Q: What does PBEsol give for YNbO4 in P-1?
A: The E_form is -3.26 eV atom⁻¹.

Task: estimate the vdW-DF-cx result for ZnSnO₃ in R32, rhombohedral (remark: doubtful: it includes the strain energy of another functional's geometry).
Answer: E_form -1.64 eV atom⁻¹

Task: estimate the r2SCAN result for InSe in P6₃/mmc, hexagonal (remark: doubtful: it includes the strain energy of another functional's geometry).
Answer: E_form -0.51 eV atom⁻¹
In experiments on InSe (phase not stated), the formation enthalpy is -28 kcal/mol (298 K).

Task: estimate the WC result for TiMnS4 in P21/c (remark: doubtful: it includes the strain energy of another functional's geometry).
Answer: E_form -0.76 eV atom⁻¹

Task: estimate the r2SCAN result for Si₇C in P3m1, trigonal.
Answer: E_form 0.24 eV atom⁻¹

Task: estimate the revTPSS result for Mg₂AlTaO₆ in P4/mmm, tetragonal.
Answer: E_form -2.51 eV atom⁻¹

Q: What does PBE give for BaSrOTe in P4/mmm, tetragonal?
A: The E_form is -1.71 eV atom⁻¹.

Task: estimate the PBEsol result for Pb4Sn2Bi2O13 in Imm2.
Answer: E_form -1.31 eV atom⁻¹

Q: What does PET-OMat-S (machine-learned potential) give for Pt5InP in P4/mmm?
A: The E_form is -0.45 eV atom⁻¹.

Q: What does LDA give for TaSn₃Se₅Te₃ in Pm, monoclinic?
A: The E_form is -0.18 eV atom⁻¹.

Task: estimate the r2SCAN result for Cd₃MgS₃Se in R3m, rhombohedral.
Answer: E_form -0.98 eV atom⁻¹

Task: estimate the PBEsol result for Rh₂Bi in Fm-3m, cubic.
Answer: E_form 0.17 eV atom⁻¹

Q: What does SevenNet-l3i5 (machine-learned potential) give for Ta2W3C2N3 in Pm?
A: The E_form is -0.46 eV atom⁻¹.

Q: What does PBEsol give for Pb₂ZnH₆ in I4/mmm, tetragonal?
A: The E_form is 0.34 eV atom⁻¹.

Task: estimate the MACE-MPA-0 (machine-learned potential) result for BaSrHfNbO₆ in P4₂/mmc, tetragonal.
Answer: E_form -3.19 eV atom⁻¹

Task: estimate the PBE result for Co₄HfZrV₄ in Cmmm, orthorhombic (remark: doubtful: it includes the strain energy of another functional's geometry).
Answer: E_form 0.07 eV atom⁻¹

Task: estimate the optB88-vdW result for TiNbAl₆ in Cmmm, orthorhombic.
Answer: E_form -0.41 eV atom⁻¹

Q: What does PBE give for Pr₂FeGa₈ in P4/mmm, tetragonal?
A: The E_form is -0.41 eV atom⁻¹.

Q: What does LDA give for α-MoO3 in Pnma?
A: The E_form is -2.34 eV atom⁻¹.
Measurements on MoO3 (Pnma) find a formation enthalpy of -745.17 kJ/mol (orthorhombic, 298.15 K, combustion calorimetry).

Q: What does PBE give for Li₂Co₁₂As₇ in P-6, hexagonal?
A: The E_form is -0.30 eV atom⁻¹.

Q: What does PBE give for Pt5Ni3Ge2Si6 in Pm?
A: The E_form is -0.55 eV atom⁻¹.

Q: What does PBE give for KScHf₂O₆ in Pmm2, orthorhombic?
A: The E_form is -3.13 eV atom⁻¹.

Q: What does PET-OMat-S (machine-learned potential) give for PbZnSSe in P4/mmm, tetragonal?
A: The E_form is -0.29 eV atom⁻¹.

Q: What does SevenNet-0 (machine-learned potential) give for AlB₃N₂Sb₂ in P3m1, trigonal?
A: The E_form is 0.15 eV atom⁻¹.